Simulation summary

Q: What does r²SCAN give for Heusler Co2MnGa [Fm-3m, #225]?
A: The degree of elongation of the equilibrium particle shape is 1, the equilibrium crystal shape (ECS) flatness is 1, the relative area of the most exposed facet family in the Wulff construction is 38 %, the area-weighted mean surface energy from the Wulff construction is 2.12 J/m2, the E_form (5 nm NP) is -0.037 eV per atom and the degree of sphericity of the equilibrium crystal habit is 0.98.

Task: estimate the r²SCAN+rVV10 result for Rb2Ag2SnSe4 [C222, #21].
Answer: shear modulus 8 GPa and E-modulus 21 GPa

Task: estimate the r²SCAN with the RPA's correction result for the neutral C vacancy (V_C) in Zr5NbC6 [C2/m, #12].
Answer: RPA-corrected vacancy formation energy of the most electronegative element 1.17 eV

Q: What does r²SCAN give for SrRhBi [P21/c, #14]?
A: The bulk modulus B is 51 GPa.